Computed values

r2SCAN meta-GGA run on Pt11Zr9 (I4/m) finished: ρ_calc = 13.29 g/cc, ΔE vs. competing phases = 98 meV/atom, cohesive energy per atom = 6.78 eV atom⁻¹, density of states at the Fermi level = 0.57 per eV per atom
r2SCAN meta-GGA run on Ca5Ge5H2Br14 (P3m1) finished: r2SCAN mean in-plane electron effective mass m_e* = 0.23 m0
r2SCAN+rVV10 run on Sr2BaGeBr2 (P-3m1) finished: net magnetic moment μ = 0.00 μB/atom
r2SCAN+rVV10 with independent particles and HSE06's gap, at 589 nm run on sodium sulfide (P6_3/mmc) finished: birefringence Δn at 589 nm for a photon energy below the direct gap = 0.009, sub-direct-gap refractive index n(589 nm) = 2.04
r2SCAN meta-GGA run on Al6TiSc (P4/mmm) finished: intrinsic resistivity at 300 K = 10.9 micro-ohm cm
r2SCAN with independent particles and r2SCAN's gap, at long wavelengths run on SnGaBaH (P3m1) finished: long-wavelength birefringence in the independent-particle approximation = 0.955, static refractive index in the independent-particle approximation = 3.96
HSE06 hybrid DFT run on antimony oxychloride (Pnma) finished: calculated energy gap = 3.33 eV
r2SCAN meta-GGA run on Nb2CN (P6_3/mmc) finished: mean atomic volume = 11.2 Å³/atom
r2SCAN meta-GGA run on ScHO (P2_1/c) finished: ρ_calc = 3.10 g/cc, ΔE vs. competing phases = 50 meV/atom, cohesive energy per atom = 5.43 eV atom⁻¹
r2SCAN meta-GGA run on silicon mononitride (Cmc2_1) finished: electron effective mass = 0.68 m0
r2SCAN meta-GGA run on PdMgLi2O3 (Pmmm) finished: ρ_calc = 4.52 g/cc, ΔE vs. competing phases = 76 meV/atom, cohesive energy per atom = 4.34 eV atom⁻¹
GGA-PBE run on RhTi (P4/mmm) finished: net magnetic moment μ = 0.00 μB/atom
r2SCAN meta-GGA run on PtTh2Si3 (Imm2) finished: enthalpy of formation = -1.04 eV atom⁻¹
DFT-LDA run on PuCl2 (P4_2/mnm) finished: TD-DFT optical penetration depth δ_p at λ = 30.4 nm = 30.1 nm, TD-DFT optical penetration depth δ_p at λ = 58.4 nm = 12.4 nm, TD-DFT reflectivity R at λ = 30.4 nm = 0.59 %, TD-DFT reflectivity R at λ = 58.4 nm = 4.4 %, 1/e absorption depth at 30.4 nm normalised to that at 58.4 nm = 2.4
GGA-PBEsol run on RuScSb (F-43m) finished: net magnetic moment μ = 0.00 μB/atom
r2SCAN+rVV10 with independent particles and HSE06's gap run on potassium sulfide (Pnma) finished: ε_∞ (IPA) = 3.34, V_d = 16.1, difference in optical absorption threshold between polarizations = 0.19 eV, α at λ = 589 nm = 0.00 per μm
r2SCAN meta-GGA run on SrLi4P2 (R-3m) finished: ρ_calc = 2.36 g/cc, ΔE vs. competing phases = -13 meV/atom, cohesive energy per atom = 3.09 eV atom⁻¹
r2SCAN+rVV10 run on CdCs2I2Cl2 (I4/mmm) finished: ρ_calc = 4.40 g/cc, ΔE vs. competing phases = -18 meV/atom, cohesive energy per atom = 2.90 eV atom⁻¹
PBEsol with the coupling to phonons run on IrYP (I4_1md) finished: γ = 6.08 mJ/(mol K²)
r2SCAN+rVV10 run on MgAgF3 (R-3) finished: ρ_calc = 4.78 g/cc, cohesive energy per atom = 4.27 eV atom⁻¹
r2SCAN meta-GGA run on AlCuP4 (P4_3) finished: ρ_calc = 3.13 g/cc, ΔE vs. competing phases = 19 meV/atom, cohesive energy per atom = 3.84 eV atom⁻¹
r2SCAN meta-GGA run on InLiSb (F-43m) finished: fraction of incident solar radiation absorbed by a flat surface = 55 %, −ε′/ε″ (250 nm) = 1.05, 250 nm reflectivity = 61 %, visible light transmission (VLT) at 10 nm film thickness = 24 %, polarization contrast in reflectance at 250 nm = 0 points, ratio of the second-largest to the largest principal plasma energy = 1
Boltzmann equation in r2SCAN run on ruthenium ditelluride (Pa-3) finished: orientationally averaged κ_lat at 300 K from r2SCAN = 17.1 W/m·K
r2SCAN meta-GGA run on LiNiAl2 (Fm-3m) finished: net magnetic moment μ = 0.00 μB/atom
r2SCAN+rVV10 run on PdK2Te (Cmcm) finished: enthalpy of formation = -0.80 eV atom⁻¹
GGA-PBEsol run on RhSr3Si (P4/nmm) finished: enthalpy of formation = -0.48 eV atom⁻¹
HSE06 hybrid DFT run on TlRbO2 (R-3m) (remark: without LO-TO splitting) finished: top zone-centre optical mode = 440 1/cm
at 0 K, r2SCAN run on Zr2AcKO6 (Cm) finished: maximum clamped Pockels coefficient r^S = 8.81 pm/V, n³r^S in the optimum orientation = 81.5 pm/V, maximum ratio of clamped n³r to the dielectric constant in the field direction = 2.48 pm/V
r2SCAN meta-GGA run on cesium lithium tungstate (P6_3), ISPIN = 1 finished: calculated energy gap = 5.36 eV
an independent-particle absorption spectrum (r2SCAN+rVV10, shifted to HSE06's gap) run on sulvanite Cu3VS4 (P-43m) finished: ε_∞ (IPA) = 7.29, long-wavelength birefringence in the independent-particle approximation = 0.000, static refractive index in the independent-particle approximation = 2.70, difference in optical absorption threshold between polarizations = 0.00 eV, calculated energy of the absorption threshold above the fundamental gap = 0.52 eV
r2SCAN meta-GGA run on NbTaO5 (Cc) finished: ε_∞ = 5.41
r2SCAN, of the electrons alone run on HfLiRbSe3 (Cmcm) finished: index of refraction = 2.490, linear birefringence = 0.656